First-principles data

α-quartz SiO₂, tin–arsenic defect pair (Sn_Si–As_Si), charge 0, spin 1/2, about C1 symmetry, nucleus: Si with 4 O at 1.61 to 1.62 Å, 3.15 Å from the atom with the most spin; r2SCAN on HSE06 geometries (remark: this charge is never the stable one); net spin on the atom (in its Voronoi cell): 0.010 electrons